Calculated properties

Within DD-PBE0 on HSE06 geometries, the complex formed by a zinc dopant on a tin site and a vacant oxygen site in tetragonal rutile O2Sn (charge +1, spin 1/2, about Cs symmetry, nucleus: Sn with 6 O at 2.04 to 2.08 Å, 4.77 Å from the atom with the most spin, mean of 2 alike) (remark: the isotropic part lacks core polarization) is found to have an isotropic ¹¹⁹Sn hyperfine coupling constant A_iso of 12.8 MHz and an A_dip(¹¹⁹Sn) (A∥ = A_iso + 2A_dip) of -1.19 MHz.